Computed values

Formula & Case & Functional & Remark & Result \\
\hline
SiH3 adsorbed on bare NiAl(110) & coverage 1.08 per nm², intact & r2SCAN+rVV10 & - & shortest bond length between an Si atom of the adsorbate and an Ni atom of the surface 2.27 Å; shortest bond length between an H atom of the adsorbate and an Ni atom of the surface 1.59 Å; largest Si-H bond length change upon adsorption 0.191 Å \\
atomic Si adsorbed on Ni-terminated δ-Ni2Si(100) (axes b < a < c) & - & rev-vdW-DF2 & the surface itself rearranges & closest Si(ads)–Ni(surf) contact 2.35 Å; nearest-neighbour distance from adsorbate Si to surface Si 2.39 Å \\
SiCl2 adsorbed on Ni/Si-terminated NiSi(111) precovered with 3.5 Cl per nm² & 1.16 nm² cell & rev-vdW-DF2 & - & closest Si(ads)–Ni(surf) contact 2.38 Å; nearest-neighbour distance from adsorbate Si to surface Si 2.44 Å; r$_{max}$(Cl–Si), adsorbate-internal bonds 2.11 Å \\